LaOI (space group P4/nmm); vdW-DF3-opt2; net spin moment 0.00 Bohr magnetons per atom
K2PdRuO6 (space group Imma, orthorhombic); r²SCAN; maximum local moment m_max 0.94 Bohr magnetons; magnetic polarization J 0.00 T; absolute spin polarisation at the Fermi level 0.0 %; energy of the lowest non-ferromagnetic order relative to the ferromagnetic state -51 meV per magnetic atom
LaScSe3 (space group Pnma); r²SCAN; E_form -2.18 eV per atom
kuramite Cu3SnS4; GGA-PBE; E_form -0.34 eV per atom
Ba2Mn3CoAs4 (space group P4_2/nnm, tetragonal); r²SCAN; energy above the convex hull of competing phases 51 meV per atom
ferruccite (sodium tetrafluoroborate) (space group Cmcm, orthorhombic); PBE0; calculated lowest direct bandgap 11.26 eV; density 2.47 g cm⁻³; vs expt.: density = 2.47 g/cm³ (293.15 K)
NaLaS4 (space group P4/nbm, tetragonal); r2SCANh; volume per atom 22.6 Å3/atom
Ba2Hg4CdIn (space group R-3m); r²SCAN; density 9.26 g cm⁻³; energy above the convex hull of competing phases 44 meV per atom; E_coh per atom 1.62 eV per atom; DOS at the Fermi level 0.56 per eV per atom
iodine pentoxide (space group P2_1/c, monoclinic); r2SCAN+rVV10; E_form -0.29 eV per atom; vs expt.: formation enthalpy = -158.2 kJ/mol
ferric arsenate (space group P2_1/c, monoclinic); r2SCAN+U; E_form -1.51 eV per atom
Na13Zn4As3 (space group P3m1, trigonal); GGA-PBE; E_form -0.24 eV per atom
Ba2BC2N2(CN) (space group Cm, monoclinic), compare: mixture; RPBE; V_RPBE 20.39 Å3/atom; RPBE formation energy -0.290 eV per atom